Computed values

## TlFeF6 in R-3, #148
TASK results
maximum local spin moment: 4.378 Bohr magnetons

## BaLaCuS2Se in Cmcm, #63, point defect Se_S^{×}, calculated in a cell of 36 atoms
vdW-DF3-opt1 results
calculated widest gap in the density of states around E_F: 1.253 eV
calculated energy of the lowest unoccupied state relative to the highest occupied state: 1.253 eV

## NbAs in I41md, #109, point defect Cd_As, 1-in-18 replacement
r²SCAN results
substitutional energy: 3.9 eV

## MgGeAs2 in I-42d
GGA-PBEsol results
formation energy from the elements: -0.2 eV atom⁻¹

## Bi2Se3O10 in C2/c, #15, point defect Te_Se (4-fold site), 1-in-6 replacement
SevenNet-0 (machine-learned potential) results
substitutional energy: -0.2 eV

## CaLaPTe in R3m, #160
SevenNet-0 (machine-learned potential) results
K_0: 52 GPa

## VMoO5 in Cm, #8, (010) surface, film thickness 3.7 Å
BLYP results
electron affinity χ: 4.9 eV

## rock salt PuSb, (001) surface, film thickness 6.1 Å
r²SCAN results
work function Φ: 4.2 eV

## Ba7BiSb2O2 in I4/mmm, #139, point defect V_Sb^{×}, calculated in a cell of 24 atoms
GGA-PBEsol results
remark: doubtful
electronic DOS in a window of about ±0.4 eV centered on the Fermi energy: 0.620 states/eV per atom

## Sc5RuAu4 in P4/mmm, Lu substituting for Sc (site 1 of 3), 20% Lu
r²SCAN results
electronic DOS in a window of about ±0.4 eV centered on the Fermi energy: 0.576 states/eV per atom

## CaRhAl5 in P4/mmm, #123, point defect Na_Ca, 1-in-4 replacement
r²SCAN+SOC results
remark: doubtful
electronic DOS in a window of about ±0.4 eV centered on the Fermi energy: 0.345 states/eV per atom

## Hf2NbPd9 in P4/mmm, #123, point defect Zr_Hf, 1-in-4 replacement
r²SCAN results
unit-cell parameter a: 3.967 Å
c lattice constant: 11.95 Å
doped-site bond distance d_avg, averaged over the 12 nearest neighbours: 2.819 Å
relative change in volume per atom: 0.212 %

## IrRhCoNi in R3m
GGA-PBEsol results
unit-cell parameter a: 2.627 Å
c lattice constant: 24.80 Å
calculated density: 13.87 g/cc
mean nearest-neighbour distance: 2.496 Å
closest atom–atom distance: 2.427 Å

## B4P2AsSb in P-4m2, #115, point defect V_As^{×}, 32-atom supercell, elemental reference states
GGA-PBEsol results
defect formation enthalpy ΔH_f: 5.3 eV

## ZrPd2O6 in P-31m, (11-20) surface, 7.6 Å film
SevenNet-l3i5 (machine-learned potential) results
surface energy σ: 1.1 J/m^2

## Hf2ZrScAl6 in C2
vdW-DF3-opt2 results
remark: doubtful: it includes the strain energy of another functional's geometry
energy of mixing ΔE_mix (reference states: HfZrAl3 and HfScAl3, both in space group C2): 5.876 meV per atom

## CuGaSiO4 in I212121, #24, point defect V_Cu^{×}, 28-atom supercell, elemental reference states
GGA-PBEsol results
defect formation enthalpy ΔH_f: -0.5 eV

## La2Pd4GaAs3 in C222, #21, point defect Ag_Pd (site 3 of 3), 1-in-12 replacement
r²SCAN+D3(BJ)-ATM results
electronic DOS in a window of about ±0.4 eV centered on the Fermi energy: 0.432 states/eV per atom

## In3AlPSb3 in Pmm2, neutral P interstitial, 32-atom cell
LDA results
remark: doubtful
total spin moment m_s of the cell: 0.309 Bohr magnetons
maximum local spin moment: 0.139 Bohr magnetons

## Mg3SeTe2 in Cc, #9
GGA-PBEsol results
remark: doubtful
directionally averaged hole effective mass (harmonic mean): 0.532 m_e

## Sr3Cr2O8 in C2, #5, point defect V_Sr^{×} (8-fold site), calculated in a cell of 26 atoms
HSE12s results
remark: doubtful
calculated widest gap in the density of states around E_F: 2.918 eV

## RhAl2 in P-62m, #189, (10-10) surface, film thickness 12.3 Å
GGA-PBEsol results
work function Φ: 4.6 eV

## Ti6CuGa2 in P-62m, #189
r²SCAN results
C33: 195.3 GPa
C44: 84.32 GPa
ν_H: 0.271
longitudinal sound speed in the polycrystalline material: 6.358 km s⁻¹
polycrystalline transverse sound velocity: 3.561 km s⁻¹
θ_D^el: 467.7 K

## Ba8Sr4O11N in C2, #5
HSE results
remark: doubtful
calculated widest gap in the density of states around E_F: 2.336 eV